DFT results

When magnesium impurity atoms dissolved in trigonal tantalum carbide (Ta2C) in P-3m1 (rich limits set by the pure elements or spontaneous vacancies, ignoring other compounds) is calculated with DFT (r2SCAN) (remark: this method missed its lab check), the equilibrium activation energy for diffusion by the Ta vacancy mechanism, relative to its most stable site (Ta-rich limit) is 8.47 eV and the equilibrium activation energy Q for diffusion via Ta vacancies in the C-rich limit, measured from its lowest-energy site is 7.37 eV.